Calculated properties

Compound	Space group	Case	Method	Work function [eV]
Li-Au compound LiAu3	Pm-3m	(211) slab	r2SCAN	4.40
V4MoMn	P4/mmm	(103) surface	r2SCAN	4.62
AsSe2Y3 (105) surface	Immm	-	r2SCAN	2.54
CaTi2O4	Cmcm	(110) surface	r2SCAN	2.22
Nb-Pd-Al compound Nb2PdAl3	P63/mmc	(10-10) slab	r2SCAN	4.07
Ca-Mg-Pd compound Ca2MgPd2	Immm	(011) slab	r2SCAN	2.95
palladium tin germanide Pd8Sn2Ge	P4/mmm	(112) slab	r2SCAN	4.66
Zr3N2	R-3c	(01-12) surface	r2SCAN+rVV10	3.05